formula, symmetry, system, functional, remark, result
trigonal Al₂InN₄Sc, "P3m1, No. 156", "Liᵢ⁰ center, 32-atom simulation cell", TPSS, doubtful, total spin magnetic moment of the cell 0.107 μ_B; largest on-site spin moment 0.017 μ_B
tetragonal GeN₂Sr(110) surface, "I-42d, No. 122", 6.0 Å thick film, PET-OMat-S (machine-learned potential), -, surface energy 0.95 J m⁻²
LaAlSe3, C2/m, "As substituting for Se (next to 2 Al), 1 in 18", DSH, doubtful, calculated widest DOS gap near the Fermi level EF 1.307 eV
rhombohedral CaSb(11-20) surface, "R3m, No. 160", 4.8 Å thick film, r²SCAN, -, electron affinity χ 3.25 eV
monoclinic InNTi₃(100) surface, "C2/m, No. 12", 17.7 Å thick film, HSE06, -, calculated VBM–CBM gap 0.00 eV
orthorhombic AsFeO₄(100) surface, "Pmn2₁, No. 31", 8.7 Å thick film, r²SCAN, not the ground state, net magnetization 0.83 Bohr magnetons per atom
hexagonal B₃Ru₂, "P6₃/mmc, No. 194", "Ta_Ru center, site fraction 1/16", HISS+SOC, -, "near-Fermi-level density of states (DOS, window half-width ≈ 0.4 eV) 0.147 states/eV per atom"
monoclinic LaNb₂O₆(110) surface, "C2/m, No. 12", 3.7 Å thick film, r²SCAN, -, "near-Fermi-level density of states (DOS, window half-width ≈ 0.2 eV) 0.469 states/eV per atom"
SnGe4Se4Te, Cm, "neutral Ge vacancy (site 4 of 4), 30-atom cell, from the pure elements", r²SCAN, doubtful: it includes the strain energy of another functional's geometry, E_f -0.22 eV
tetragonal PSe₃Sn₄(100) surface, "I4/mmm, No. 139", 5.8 Å thick film, HSE06, doubtful: it includes the strain energy of another functional's geometry, surface energy 0.12 J m⁻²
Hf3Ge2, P4/mbm, "Co substituting for Hf (6-fold site), 16.7% Co", WC, -, "near-Fermi-level density of states (DOS, window half-width ≈ 0.4 eV) 0.636 states/eV per atom"
orthorhombic ordered PbS₀.₄Se₀.₆(010) surface, "Immm, No. 71", 12.1 Å thick film, HSEsol, -, calculated lowest direct band-gap energy E_dir 1.617 eV